Calculated properties

Calculations on the (01-12) surface of delafossite CuFeO2 (R-3m, No. 166) (O-terminated, with CuFe beneath) with r2SCAN+U yield an E_surf of 0.8 J m-2.

With r2SCAN, we obtain for the (0001) surface of LaRh3B2 (P6/mmm) (ending in half a plane of Rh over LaB2) an E_surf of 1.6 J m-2.

Calculations on the (011) surface of LaP7 (P21/c, No. 14) (terminated by a half layer of P, with 2 P and LaP2 beneath) with r2SCAN yield an E_surf of 0.8 J m-2.

With r2SCAN, we obtain for the (31-1) surface of Sc2Rh2Ga3 (C2/m, No. 12) (Rh-terminated, with Sc beneath) an E_surf of 1.4 J m-2.

With r2SCAN, we obtain for the (001) surface of Zr5NbC5 (C2/m) (ending in half a plane of Zr over ZrC) an E_surf of 2.4 J m-2.

Calculations on the (100) surface of Li2Sn5 (P4/mbm, No. 127) (terminated by a half layer of Sn, with Sn and Li beneath) with r2SCAN yield an E_surf of 0.5 J m-2.

Calculations on the (101) surface of NbFeAs (Pnma, No. 62) (NbAs-terminated, with Nb beneath) with r2SCAN yield an E_surf of 1.7 J m-2.

With r2SCAN, we obtain for the (001) surface of Ba7In2Se6F8 (C2/m, No. 12) (terminated by a half layer of BaF2, with Ba beneath) an E_surf of 0.5 J m-2.

With r2SCAN+rVV10, we obtain for the (101) surface of Cu2BeSiTe4 (I-42m, No. 121) (terminated by a half layer of Be, with Te beneath) an E_surf of 0.6 J m-2.

Calculations on the (010) surface of VO(S2O7)(SO4) (P-1, No. 2) (O-terminated, with O and O beneath) with r2SCAN+rVV10 yield an E_surf of 0.1 J m-2.

With r2SCAN, we obtain for the (010) surface of TbMoO4F (P21/c, No. 14) (O-terminated, with O beneath) an E_surf of 0.5 J m-2.

With r2SCAN, we obtain for the (100) surface of Ba5B4O10F2 (C2/c) (ending in half a plane of Ba over O) an E_surf of 0.8 J m-2.

With r2SCAN, we obtain for the (0001) surface of D019 MoIr3 (MoIr3-terminated, with MoIr3 beneath) an E_surf of 2.7 J m-2.

Calculations on the (130) surface of BaCaMnTe3 (Cmcm) (ending in Mn over Ba) with r2SCAN+rVV10 yield an E_surf of 0.5 J m-2.

With r2SCAN+rVV10, we obtain for the (101) surface of LiBa2N (P42/nmc, No. 137) (Li-terminated, with 2 Ba beneath) an E_surf of 0.4 J m-2.

Calculations on the (010) surface of CdGeAsP (Cc, No. 9) (CdAs-terminated, with Ge beneath) with r2SCAN yield an E_surf of 0.7 J m-2.

With r2SCAN, we obtain for the (001) surface of CaAsO3 (P-1) (ending in O (out of AsO2) over AsO (out of AsO2) and As) an E_surf of 0.7 J m-2.

Calculations on the (10-10) surface of Zr2Fe3Si (P63/mmc, No. 194) (Zr2Fe-terminated, with 2 Fe beneath) with r2SCAN yield an E_surf of 2.4 J m-2.

Calculations on the (100) surface of Na3GaS3 (P21/c, No. 14) (S-terminated, with Na beneath) with r2SCAN yield an E_surf of 0.4 J m-2.

With r2SCAN+U, we obtain for the (10-10) surface of Zn2Mo3O8 (P63mc, No. 186) (terminated by 2 O, with Zn2O2 beneath) an E_surf of 1.6 J m-2.

With r2SCAN, we obtain for the (110) surface of ZrGe2O6 (C2/c, No. 15) (GeO2-terminated, with O beneath) an E_surf of 0.9 J m-2.

With r2SCAN, we obtain for the (001) surface of LaAgIn5 (P4/mmm) (ending in half a plane of Ag over 2 In) an E_surf of 0.7 J m-2.

With r2SCAN+rVV10, we obtain for the (10-1) surface of Sr5YSe6 (C2/m, No. 12) (Se-terminated, with Sr5YSe4 beneath) an E_surf of 0.6 J m-2.

Calculations on the (101) surface of Ho2CoIn8 (P4/mmm, No. 123) (terminated by a half layer of In, with In and Ho beneath) with r2SCAN yield an E_surf of 0.9 J m-2.

Calculations on the (100) surface of Cu2ZnSiSe2S2 (C2, No. 5) (terminated by a half layer of Cu, with SeS beneath) with r2SCAN yield an E_surf of 0.4 J m-2.

With r2SCAN, we obtain for the (10-1) surface of Ruddlesden–Popper La4Co3O10 (P21/c, No. 14) (terminated by O (out of LaO2), with La0.5O0.5 (out of LaO2), La0.5O1.5 (out of LaO2), Co, LaO (out of LaO2), O, Co, O, LaO2, Co, LaO2, LaO2, Co, LaO2 and O beneath) an E_surf of 1.4 J m-2.

Calculations on the (02-27) surface of Ba3Sc4O9 (R-3m, No. 166) (Ba3Sc4O9-terminated, with Ba3Sc4O9 beneath) with r2SCAN yield an E_surf of 1.1 J m-2.

With r2SCAN, we obtain for the (101) surface of CaRu2Ge2 (I4/mmm) (ending in Ge over Ru) an E_surf of 1.8 J m-2.

With r2SCAN, we obtain for the (10-14) surface of GdAlO3 (R-3c, No. 167) (O-terminated, with GdAlO beneath) an E_surf of 1.6 J m-2.

Calculations on the (013) surface of Ta3Mo5 (Immm, No. 71) (terminated by a half layer of Ta, with Ta and Mo beneath) with r2SCAN yield an E_surf of 3.5 J m-2.

Calculations on the (110) surface of Mo9Se11 (Cmcm) (ending in Se over Mo, 2 Se, Se, 2 Mo and 2 Mo) with r2SCAN yield an E_surf of 0.4 J m-2.

Calculations on the (101) surface of TaMoN (P4/nmm) (ending in Ta over MoN) with r2SCAN yield an E_surf of 3.4 J m-2.